Calculated properties

DFT-PBEsol predicts that Se substituting for P (site 1 of 2) in Sc4P3Te [P63/mmc] (1 in 18) has a D(E) averaged from about 0.4 eV below to about 0.4 eV above EF of 0.290 states/eV per atom. DFT-r2SCAN predicts that In11PdLa3 [P4/mmm, no. 123] has a D(E) averaged from about 0.4 eV below to about 0.4 eV above EF of 0.454 states/eV per atom. PET-OMat-S+D3(BJ) (machine-learned potential) gives ZnBeS2 [I-42d, no. 122] an elastic stiffness c44 of 63.24 GPa, a Poisson's ratio (Voigt–Reuss–Hill average) of 0.267, a speed of sound (longitudinal, polycrystalline) of 6.592 km s⁻¹, a vt (polycrystal) of 3.718 km s⁻¹ and a Debye temperature from elastic constants of 484.1 K. PBEsol+DMFT predicts that In2Ti4CO [P-3m1, no. 164] has a highest long-lived on-site d-electron moment in the paramagnetic (PM) phase of 0.250 μ_B and an instantaneous d-shell moment (maximum over sites) of 1.635 μ_B. DFT-r2SCAN predicts that Pt_Nb in niobium pentoxide [C2/m, no. 12] (1/8 substitution) (remark: doubtful: it relaxed to a cell whose proportions differ from the given one's by over 8%) has a total spin magnetic moment of the cell of 1 μ_B and a maximum atom-resolved spin moment of 0.395 μ_B. DFT (LDA) predicts that Sr_i[0] in Ga6Sr [P4/mmm, no. 123] (supercell size: 28 atoms, chemical potential limit: Sr-rich) (remark: doubtful: it includes the strain energy of another functional's geometry) has a ΔEf of 2.11 eV. DFT-PBEsol gives MnLiNaIBr3 [P1, no. 1] a compression modulus of 6 GPa. DFT-PBEsol predicts that V_Mg[0] (site 4 of 5) in InAgMg14 [P4/mmm, no. 123] (32-atom host supercell) has a D(E) averaged from about 0.4 eV below to about 0.4 eV above EF of 0.445 states/eV per atom. DFT-r2SCAN predicts that CoAl4NiPt4 [Amm2, no. 38] has a crystal density of 12.20 g/cm³, a ⟨dNN⟩ of 2.608 Å, a lattice constant a of 3.599 Å, a lattice parameter b of 3.859 Å, a c-axis length of 19.71 Å and an average distance from Al to its 14 nearest neighbors of 2.821 Å. DFT-r2SCAN predicts that Ti4SbN2S [P-6m2, no. 187] has a D(E) averaged from about 0.2 eV below to about 0.2 eV above EF of 0.475 states/eV per atom. DFT-HSE06 gives the Cd4BeTe5 (100) surface [Imm2, no. 44] (thickness t = 8.9 Å) a surface energy of 0.21 J/m^2. DFT-HSE06 gives the CoFeTa4 (100) surface [I422, no. 97] (thickness t = 9.0 Å) a WF of 3.41 eV.